DFT results

crystal; space group; case; functional; D(E) averaged from about 0.4 eV below to about 0.4 eV above EF [states/eV per atom]
Hf6CN5; P2/m; Sb substituting for Hf (site 2 of 4), 8.33% Sb; revTPSS; 0.264